Simulation summary

Q: What does r²SCAN+rVV10 give for CuZn(110) in contact with CaWO4(001)?
A: The spacing is 2.40 Å.

Task: estimate the r²SCAN with HSE06 band edges result for an YRh5/Ge(110) stack (remark: this method failed its lab check).
Answer: electron barrier 0.53 eV and hole barrier 0.13 eV

Task: estimate the r2SCAN meta-GGA result for crystalline Ir3Ni/a-HfO2, with 7 O/nm² at the interface (remark: a learned potential made the glass; this method failed its lab check).
Answer: effective work function 5.972 eV

Task: estimate the r2SCAN meta-GGA result for the AlN/GaN(0001) heterostructure with an interfacial N atom replaced by P (0.71×10¹⁴ cm⁻²).
Answer: segregation energy (from the interior of GaN) 0.00 eV, segregation energy (from the interior of AlN) -1.39 eV and shift of the band offsets (AlN less GaN) -0.05 eV